Computed values

compound  functional  remark  thermodynamic threshold energy at 0 K [eV]
dissociative ionization of gaseous RuF2(NH2) into RuF(NH2) + F⁺ + 2 e⁻ by electron impact  B2GP-PLYP-D3(BJ)//ωB97X-D3(BJ)  not checked against measurements; a ground state's spin is unsure  21.29
gas-phase dissociative ionization e⁻ + AsCl2(OtBu) → AsCl2 + OtBu⁺ (rearranged) + 2 e⁻  r2SCAN-D4//ωB97X-D3(BJ)  not checked against measurements  8.87